Zr2Fe3Al (R-3m, no. 166); DFT (r2SCAN); net magnetic moment 0.00 μB per atom
OsIr2 (P-3m1); r2SCAN+rVV10; net magnetic moment 0.00 μB per atom
Ag8Mn7ThF48 (P1, no. 1); r2SCAN+U; net magnetic moment 0.20 μB per atom
Zr6CuAu2 (Fmmm, no. 69); DFT (PBEsol); net magnetic moment 0.00 μB per atom
Ac2PtN3 (Immm, no. 71); r2SCAN+rVV10; net magnetic moment 0.00 μB per atom
KNaAg4V2O8 (P-1, no. 2); r2SCAN+rVV10; net magnetic moment 0.00 μB per atom
Sr16HgHf7O32 (P2/m, no. 10); DFT (r2SCAN); net magnetic moment 0.00 μB per atom
Be2AsN3 (Cmc21); DFT (r2SCAN); net magnetic moment 0.00 μB per atom
PdSn2 (P4/mbm); DFT (r2SCAN); net magnetic moment 0.00 μB per atom
Sr5GdYAl(BO3)6 (P1, no. 1); DFT (r2SCAN); net magnetic moment 0.00 μB per atom
PaCo4Te (R3m, no. 160); DFT (r2SCAN); net magnetic moment 0.84 μB per atom
Si4B4O7N4H2 (Pm, no. 6); DFT (r2SCAN); net magnetic moment 0.00 μB per atom
TlCu2Te2 (I4/mmm, no. 139); DFT (r2SCAN); net magnetic moment 0.00 μB per atom
BaSc8SnSb2Te7 (P2/m); DFT (r2SCAN); net magnetic moment 0.00 μB per atom
Ti4N3 (Cmmm, no. 65); DFT (r2SCAN); net magnetic moment 0.00 μB per atom
Hg2Co2O7 (Fd-3m); DFT (r2SCAN) (remark: the magnetic order is undecided); net magnetic moment 0.36 μB per atom
Ba4PdIn2O8 (I4/mmm); DFT (r2SCAN); net magnetic moment 0.00 μB per atom
Sr5Nb2O10 (Pc, no. 7); r2SCAN+rVV10; net magnetic moment 0.00 μB per atom
Zr2SbO2 (I4/mmm, no. 139); DFT (r2SCAN); net magnetic moment 0.00 μB per atom
PrC12Br2 (Pmm2, no. 25); r2SCAN+rVV10 (remark: 4f moments left out); net magnetic moment 0.00 μB per atom
Ba7OTe6 (R-3, no. 148); r2SCAN+rVV10; net magnetic moment 0.00 μB per atom
CaAg2(CO3)2 (R-3, no. 148); DFT (r2SCAN); net magnetic moment 0.00 μB per atom
MnFe2B3 (Cmcm, no. 63); DFT (r2SCAN); net magnetic moment 1.04 μB per atom
Cu2HgIn2S5 (Cm); r2SCANh; net magnetic moment 0.00 μB per atom
garnet-type Na3Fe3Te2O12; r2SCAN+rVV10 (remark: the magnetic order is undecided); net magnetic moment 0.00 μB per atom
Zr3TeSe (I4mm); r2SCAN+rVV10; net magnetic moment 0.00 μB per atom
GaTi2VO8 (Pc, no. 7); r2SCAN+rVV10; net magnetic moment 0.00 μB per atom
barium hexafluorosilicate (R-3m, no. 166); DFT (r2SCAN); net magnetic moment 0.00 μB per atom
Dy5AsS5 (C2/m, no. 12); DFT (r2SCAN) (remark: 4f moments left out); net magnetic moment 0.00 μB per atom
SrZnGe (P6_3/mmc, no. 194); DFT (r2SCAN); net magnetic moment 0.00 μB per atom
LiY2AgTe4 (P2/m, no. 10); r2SCAN+rVV10; net magnetic moment 0.00 μB per atom
KTl4In5Se10 (I4/mcm); r2SCAN+rVV10; net magnetic moment 0.00 μB per atom